Computed values

formula; symmetry; case; method; remark; result
Cs4CuRbSb2; R-3m, rhombohedral; uniaxial strain ε = +1% along [1-100]; GGA-PBEsol; -; "total energy per atom referenced to zero strain 0.079 meV per atom; uniaxial tensile stress (negative in compression) 0.065 GPa"
AlBaO4Y; Imma, orthorhombic; -; MS2; -; calculated minimum direct band gap 3.152 eV
CoNi4Si10; C2/m, monoclinic; uniaxial strain ε = -3% along [001]; r²SCAN+rVV10; -; D(E) averaged from about 0.4 eV below to about 0.4 eV above E_F 0.199 states/eV per atom
H16O4P2Sn6; P-1, triclinic; -; r²SCAN+D3(BJ); -; effective mass of electrons 0.57 m_0
Ba2CuIrO6; Fm-3m, cubic; -; GGA-PBEsol; -; "calculated density 7.993 g/cm3; ⟨d_NN⟩ 2.130 Å; length of lattice vector a 8.044 Å"
C3Hf2Ru2; C2/m, monoclinic; -; PET-OMat-S (machine-learned potential); without LO-TO splitting; ω_max(Γ) 710 cm-1
Mo5Ni; C2/m, monoclinic; -; HSE12s; -; calculated band gap 0.00 eV
La3S7Ta; Cmcm, orthorhombic; -; SevenNet-l3i5 (machine-learned potential); -; lowest optical phonon frequency at Γ (imaginary shown as negative) -40.42 cm-1
InGa3Al4P8; R3m; -; MACE-MPA-0+D3(BJ) (machine-learned potential); -; volume 20.9 A^3/atom
Mg2O7SrTi2; Cm, monoclinic; Cm ordering, 50% unlike pairs; HSE; -; ΔH_f -3.03 eV per atom
Cd2HgS2Se; R3m, rhombohedral; -; Stillinger-Weber (force field); -; lowest optical phonon frequency at Γ (imaginary shown as negative) 54.75 cm-1
CdGa4P4Se; R3m; -; GGA-PBEsol; -; volume 21.4 A^3/atom
CoGa2Ni; Pm, monoclinic; -; WC; -; "D(E) averaged from about 0.2 eV below to about 0.2 eV above E_F 0.507 states/eV per atom; Fermi velocity averaged over the Fermi surface 4.066 10⁵ m/s"
FeSi2Ti2; Immm, orthorhombic; -; GGA-PBEsol; -; ΔH_f -0.77 eV per atom
CoFeNi2; I4/mmm, tetragonal; -; EAM (force field); -; bulk modulus B 161 GPa
Ni2TiZn; P4/mmm, tetragonal; -; HSEsol; -; volume 12.2 A^3/atom
Cu4Ni5Ru; P4/mmm, tetragonal; -; r²SCAN; -; D(E) averaged from about 0.2 eV below to about 0.2 eV above E_F 1.165 states/eV per atom
L12 ErPt3; -; -; GGA-PBEsol; -; bulk modulus B 199 GPa
AgAuPd2Sn4; P-3m1, trigonal; -; GGA-PBEsol; -; lowest optical phonon frequency at Γ (imaginary shown as negative) 53.89 cm-1
MoCu3Co2; P-6m2; -; GGA-PBEsol; doubtful; "magnetocrystalline anisotropy per atom (positive favours an easy axis over an easy plane) -0.110 meV per atom; K_u -1.468 MJ/m³"
alpha-F2Kr; -; pressure: 2 GPa; HSE06+D3; without LO-TO splitting; ω_max(Γ) 528 cm-1
Cd2HgSeTe2; Imm2; -; PET-MAD-S 1.6 (machine-learned potential); -; ΔH_f -0.35 eV per atom
RbAlS2; C2/c; -; LDA; -; volume 25.8 A^3/atom
Ga3Al5PAs7; Pm; +0.8% uniaxial strain along [001]; r²SCAN; -; volume 22.6 A^3/atom